First-principles data

In$_2$Ga$_2$AlAs$_5$ [Imm2] | DFT (PBEsol) | polycrystalline transverse sound velocity 2.589 km/s | elastic Debye temperature θ$_D$ 294.3 K
HfNiCuAl [Imm2] | N12 | mean density of states in a window of roughly ±0.4 eV centred on E$_F$ 0.432 states/eV per atom
In$_5$GaN$_2$Bi$_4$ [C2] | r2SCAN meta-GGA | volumetric mass density 7.717 g cm⁻³ | avg. NN distance r$_{NN}$ 2.368 Å | unit-cell parameter a 14.62 Å | unit-cell parameter b 6.703 Å | c-axis length 6.804 Å | interaxial angle β in the conventional cell 103.3 degrees
FePd2Pt [P4/mmm] | HSE06 hybrid DFT | volume 14.5 Å3/atom